| compound | symmetry | theory | calculated band gap [eV] | expt. |
|---|---|---|---|---|
| hexagonal NaTaO2 | P6_3/mmc, hexagonal | r2SCAN meta-GGA | 1.85 | - |
| TaMnCo4 | P3m1 | r2SCAN meta-GGA | 0.00 | - |
| ZnAlAsSe | Pmn21 | HSE06 hybrid DFT | 2.54 | - |
| orthorhombic Sb2Te3 | Pnma, orthorhombic | r2SCAN+rVV10 | 0.59 | Sb2Te3 (rhombohedral, R-3m): band gap 0.3 eV |